formula; space group; system; method; remark; result
L12 Pt3Ti; Pm-3m; lead dopant on a platinum site (Pb_Pt), 1 in every 24 substituted; hybrid DFT (HSE06); -; average DOS within approximately ±0.4 eV of the Fermi level 0.625 states/eV per atom
triclinic InAg3La3; P-1; -; vdW-DF3-opt1; doubtful: it includes the strain energy of another functional's geometry; enthalpy of formation -0.29 eV/atom
hexagonal K6AsBi (11-20) surface; P-6m2; 11.9 Å thick; DFT (r2SCAN); -; "average nearest-neighbor distance 3.390 Å; height difference between the highest and lowest nuclei in the film 10.22 Å; closest atom–atom distance 3.230 Å"
CrN2; P-6m2; (11-20) surface, 9.4 Å film; DFT-PBEsol; -; specific surface energy 3.15 J m⁻²
monoclinic Zr2HfSe2Te4; Cm; -; r2SCAN+D3(BJ); -; "lattice constant a 20.32 Å; b-axis length 3.915 Å; length of lattice vector c 6.617 Å; theoretical density 6.495 g/cm3; average nearest-neighbor distance 2.767 Å; β (conventional cell) 90.39 °"
trigonal ZrSc2N3; P-3m1; -; optB88-vdW; -; average DOS within approximately ±0.2 eV of the Fermi level 0.177 states/eV per atom
trigonal ZrHf3Se3Te5; P3m1; chlorine dopant on a tellurium site (Cl_Te) (site 1 of 5), 1 in every 20 substituted; r2SCAN+D3(BJ); -; "lattice constant a 3.880 Å; length of lattice vector c 26.30 Å; average distance from the dopant site to its 3 nearest neighbors 2.710 Å; relative variation of the volume per atom -0.760 %"
tetragonal AuNiPdTi (100) surface; I-4m2; 7.7 Å thick; hybrid DFT (HSE06); -; theoretical VBM–CBM gap 0.00 eV
tetragonal RuCs2F2I4; I4/mmm; -; DFT (r2SCAN); -; enthalpy of formation -1.54 eV/atom
cubic InScFr2Cl6 (110) surface; Fm-3m; 7.7 Å thick; HSEsol; -; theoretical VBM–CBM gap 4.60 eV
monoclinic Ga6InP3Sb4; Cm; neutral indium-on-phosphorus antisite (In_P) (site 2 of 3), 42-atom simulation cell, with respect to the elemental phases; DFT (r2SCAN); doubtful; E_form 1.85 eV
trigonal Bi2Pb2S5; P-3m1; 2D sheet, 1-layer slab; v2-sregTM; -; valence band maximum below the vacuum level 6.27 eV
orthorhombic AlPtCo5W; Amm2; -; DFT (r2SCAN); -; theoretical VBM–CBM gap 0.00 eV
ScAgSnS3; Cmcm; -; DFT-PBEsol; -; electron band mass 0.38 m_e
kotoite-type Mn3B2O6; -; sulfur dopant on an oxygen site (S_O) (site 1 of 2), 1 in every 24 substituted; hybrid DFT (HSE06); not the ground state; "lattice constant a 4.722 Å; b-axis length 5.760 Å; length of lattice vector c 8.758 Å; average distance from the dopant site to its nearest neighbor 1.801 Å; relative variation of the volume per atom 3.269 %"
SrMg2AuGa; I4mm; (100) surface, 8.9 Å film; hybrid DFT (HSE06); doubtful: it includes the strain energy of another functional's geometry; specific surface energy 0.84 J m⁻²
monoclinic Mg2Si2PAs3; C2; selenium dopant on a phosphorus site (Se_P), 1 in every 4 substituted; DFT (r2SCAN); -; substitution energy 0.68 eV
monoclinic PdLa2Ge2 (010) surface; C2/m; 4.4 Å thick; DFT (r2SCAN); -; specific surface energy 1.12 J m⁻²
elpasolite InNaRb2F6; -; -; SG4; -; "theoretical max. energy gap near EF 5.427 eV; theoretical highest occupied to lowest unoccupied eigenvalue gap 5.427 eV"
trigonal Si5C3; P3m1; neutral interstitial carbon (C_i), 32 atoms/cell; DFT (LDA); -; average DOS within approximately ±0.4 eV of the Fermi level 0.141 states/eV per atom
orthorhombic Ag2TeS2Se (010) surface; Cmc2_1; 8.4 Å thick; DFT (r2SCAN); -; theoretical smallest direct gap 1.361 eV
orthorhombic Ga2InCa5; Fmmm; neutral calcium-on-gallium antisite (Ca_Ga), 32-atom simulation cell, with respect to the elemental phases; DFT (LDA); doubtful: it includes the strain energy of another functional's geometry; E_form 1.57 eV
rhombohedral InCsBr3; R-3; -; GAM; -; electron band mass 0.25 m_e
monoclinic NiPd2 (001) surface; C2/m; 11.6 Å thick; DFT-PBEsol; -; "average nearest-neighbor distance 2.527 Å; height difference between the highest and lowest nuclei in the film 10.00 Å; closest atom–atom distance 2.489 Å"